Calculated properties

nitrogen incorporated in place of oxygen in the amorphous InGaZnO4 network (O site originally coordinated by Ga (1.83 Å) and three In (2.11, 2.18 and 2.27 Å)) was studied in HSE06 (relaxed in HSE06) (remark: a learned potential made the glass; not checked against measurements, and a related check on crystals missed; the RPA puts such levels lower in energy; one site in one model), where its transition level (1-/1+) below E_c equals 0.94 eV.